First-principles data

## Ga₂Al₄CrV₄SiO₂₄ [P1]
HSE06 results
calculated min. direct gap: 2.78 eV

## PdPS [Pbcn]
r2SCAN results
calculated min. direct gap: 1.33 eV
measured: band gap = 1.4 eV (single crystal, 300 to 450 K, thermal gap, twice the activation energy, resistivity vs temperature)

## Li4Ca3Si2N6 [C2/m]
r2SCAN results
calculated min. direct gap: 3.23 eV

## V2SiTe4 [P-1]
HSE06 results
calculated min. direct gap: 1.37 eV

## Mg₃Ta₃N₇ [R3]
HSE06 results
calculated min. direct gap: 2.98 eV
theoretical density: 8.22 g cm⁻³
energy relative to competing phases: 58 meV atom⁻¹

## Mg₃Ga₂SnO₈ [P2/m]
HSE06 results
calculated min. direct gap: 4.01 eV
calculated fundamental gap including spin–orbit effects: 4.01 eV
theoretical density: 4.90 g cm⁻³
energy relative to competing phases: 24 meV atom⁻¹

## ordered Ga₀.₅Al₀.₅GeSe [R3m]
HSE06 results
calculated min. direct gap: 1.29 eV
calculated fundamental gap including spin–orbit effects: 1.18 eV

## Rb₅Gd₂Sc₃O₁₀ [Cmcm]
HSE06 results
calculated min. direct gap: 5.11 eV
calculated fundamental gap including spin–orbit effects: 5.05 eV

## CsRbTlAlS₄ [C2]
HSE06 results
calculated min. direct gap: 3.10 eV
calculated fundamental gap including spin–orbit effects: 3.02 eV

## HgPtS₂ [P2₁/c]
HSE06 results
calculated min. direct gap: 2.31 eV

## NiTeO3 [P63]
r2SCAN+U results
calculated min. direct gap: 3.86 eV

## Ta₄Mo₂Re₂O₂₃ [R32]
HSE06 results
calculated min. direct gap: 2.85 eV

## Mg₂RhSnSbO₈ [C2]
HSE06 results
calculated min. direct gap: 3.72 eV
theoretical density: 5.66 g cm⁻³
energy relative to competing phases: 21 meV atom⁻¹

## Ca₉Y₂O₁₂ [C2/m]
HSE06 results
calculated min. direct gap: 5.28 eV
theoretical density: 3.65 g cm⁻³
energy relative to competing phases: 46 meV atom⁻¹

## AsP3S6 [P21/m]
HSE06+D3 results
calculated min. direct gap: 3.18 eV
calculated fundamental gap including spin–orbit effects: 3.04 eV
theoretical density: 2.47 g cm⁻³
energy relative to competing phases: 47 meV atom⁻¹

## Mg23PtN16 [P1]
r2SCANh results
calculated min. direct gap: 1.47 eV
theoretical density: 3.32 g cm⁻³